Calculated properties

Formula	Space group	System	Functional	E_vac − EF [eV]
Fe4CoAl	P4/mmm	(1 0 1) face	DFT-r2SCAN	4.07
Sc2Si3	Fdd2	(100) surface	DFT-r2SCAN	3.60